Calculated properties

We ran r2SCAN meta-GGA on an interstitial titanium atom (Tiᵢ) in monoclinic HfO₂ (charge 0) (remark: such values missed their lab check; the ground state's spin is unsure) and found that its initial-state O 1s core-level binding energy shift relative to the pristine crystal, averaged over 2 atoms at 2.1 Å from the defect center (lower value of 2 inequivalent site types at that distance) is 0.42 eV, its initial-state O 1s core-level binding energy shift relative to the pristine crystal, averaged over 2 atoms at 2.1 Å from the defect center (higher value of 2 inequivalent site types at that distance) is 0.50 eV, its O 1s E_B(defective) − E_B(pristine) in the initial-state picture for an atom 2.5 Å from the defect centre is 0.32 eV, its O 1s E_B(defective) − E_B(pristine) in the initial-state picture for an atom 2.6 Å from the defect centre is 0.22 eV, its initial-state O 1s core-level binding-energy shift relative to the perfect crystal (single atom 3.2 Å from the defect center, lower value of the 2 inequivalent sites at that distance) is -0.14 eV and its initial-state chemical shift of the oxygen 1s binding energy, referenced to the perfect lattice, for the atom with the higher value of 2 distinct kinds lying 3.2 Å from the centre of the defect is -0.05 eV.